HSE06 run on defect complex of an oxygen vacancy and an added nitrogen atom near the a-SiO₂/a-InGaZnO₄ heterointerface (model 2), 1.7 Å into the amorphous SiO2 from interface 1 (remark: one site in one model; this method missed its lab check) finished: isotropic 14N hyperfine splitting constant of the atom bearing the most spin density, in the 0 charge state = 26.5 MHz
HSE06 run on an O vacancy with added N near the interface of amorphous HfO2 on amorphous In3GaZn2O8, 2.9 Å into the amorphous In3GaZn2O8 from interface 1 (remark: one site in one model; this method missed its lab check) finished: isotropic 14N hyperfine splitting constant of the atom bearing the most spin density, in the +3 charge state = 22.5 MHz
HSE06 run on N_O with added H near the a-Al₂O₃/a-InGaZn₄O₇ interface, 6.4 Å into the amorphous InGaZn4O7 from interface 1 (remark: one site in one model; this method missed its lab check) finished: isotropic 14N hyperfine splitting constant of the atom bearing the most spin density, in the +4 charge state = 22.7 MHz
HSE06 run on an N dangling bond (backed by two Si) near the interface of Si3N4 on the polar faces of GaN, 3.3 Å into the amorphous Si3N4 from interface 1, the Ga face, (0001), of GaN against Si3N4 (remark: one site in one model; this method missed its lab check) finished: isotropic 14N hyperfine splitting constant of the atom bearing the most spin density, in the 0 charge state = 25.2 MHz
HSE06 run on N_O with added H near the a-HfO₂/a-InGaZn₄O₇ interface, 0.5 Å into the amorphous InGaZn4O7 from interface 1 (remark: one site in one model; the passivant doesn't stay bonded at the defect; its depth differs with its charge; this method missed its lab check) finished: isotropic 14N hyperfine splitting constant of the atom bearing the most spin density, in the +1 charge state = 27.3 MHz
HSE06 run on Ga vacancy near the interface of Al2O3 on GaN(0001), 1.6 Å into the GaN from interface 2, the N face, (000-1), of GaN against Al2O3, at a site bonded to 4 N (remark: one site in one model; this method missed its lab check) finished: isotropic 14N hyperfine splitting constant of the atom bearing the most spin density, in the -1 charge state = 16.5 MHz
HSE06 run on N on O's site with added F near the interface of amorphous Al2O3 on amorphous InGaZnO4, 2.5 Å into the amorphous InGaZnO4 from interface 1 (remark: one site in one model; this method missed its lab check) finished: isotropic 14N hyperfine splitting constant of the atom bearing the most spin density, in the -1 charge state = 24.9 MHz
HSE06 run on single oxygen vacancy with an added NH unit near the amorphous HfO₂/amorphous In₂O₃ heterointerface, 0.0 Å into the amorphous HfO2 from interface 1 (remark: one site in one model; the passivant doesn't stay bonded at the defect; its depth differs with its charge; this method missed its lab check) finished: isotropic 14N hyperfine splitting constant of the atom bearing the most spin density, in the +3 charge state = 23.7 MHz